Calculated properties

Calculations on CaPdIn$_{2}$ (No. 63) with r2SCAN meta-GGA yield a shear modulus G of 29 GPa and an E of 76 GPa. With r²SCAN+rVV10, we obtain for ilmenite-type TiSnO$_{3}$ (No. 148) a shear modulus G of 30 GPa and an E of 73 GPa. With r2SCAN meta-GGA, we obtain for Sr4V4O11 (C2/m) a shear modulus G of 54 GPa and an E of 142 GPa. Calculations on InSiAs (No. 44) with r²SCAN+rVV10 yield a shear modulus G of 38 GPa and an E of 95 GPa. With r2SCAN meta-GGA, we obtain for Y$_{2}$BeO$_{4}$ (No. 62) a shear modulus G of 64 GPa and an E of 163 GPa. Calculations on UMoC$_{2}$ (No. 62) with r2SCAN meta-GGA yield a shear modulus G of 145.5 GPa and an E of 365 GPa. Calculations on Hf2ZrN4 (Pnma) with r2SCAN meta-GGA yield a shear modulus G of 106 GPa and an E of 274 GPa. Calculations on pyrochlore Sm$_{2}$Sn$_{2}$O$_{7}$ with r2SCAN meta-GGA yield a shear modulus G of 99 GPa and an E of 251 GPa.